Simulation summary

At the r2SCAN+rVV10 on r2SCAN geometries level, amorphous Hf2Si2O5N2 with one added Ru atom (Fermi level in the centre of the gap) (remark: not checked against measurements; a learned potential made the glass) shows a charge state with the lowest formation energy of 1 e.
At the PBEsol on r2SCAN geometries level, an extra Cu atom in amorphous Al2SiO5 (Fermi level at mid-gap) (remark: not checked against measurements; a learned potential made the glass) shows a charge state with the lowest formation energy of 1 e.